DFT results

1. 4H-SiC, cobalt incorporated on the silicon sublattice (Co_Si), 4H polytype, charge 0, spin 1/2, on the hexagonal site of Si, about Cs symmetry, nucleus: C with 3 Si at 1.85 Å and 1 Co at 1.96 Å, 1.96 Å from the atom with the most spin: DD-PBE0 on HSE06 geometries (remark: may be spin-contaminated) ¹³C Fermi contact term a 38.0 MHz, ¹³C anisotropic hyperfine parameter b (A∥ = a + 2b) 12.0 MHz, integrated spin magnetization in the atom's Voronoi volume 0.109 electrons
2. diamond (C), substitutional copper dopant (Cu_C), charge +1, spin 1, about C3v symmetry, nucleus: C with 4 C at 1.52 to 1.55 Å and 1 Cu at 2.48 Å, 2.48 Å from the atom with the most spin, mean of 3 alike: DFT-HSE06 ¹³C Fermi contact term a -7.13 MHz, ¹³C anisotropic hyperfine parameter b (A∥ = a + 2b) 0.87 MHz, integrated spin magnetization in the atom's Voronoi volume 0.001 electrons, s-orbital spin population in the atom's PAW sphere -0.002 electrons, Np↑ − Np↓ in the atom's PAW sphere -0.005 electrons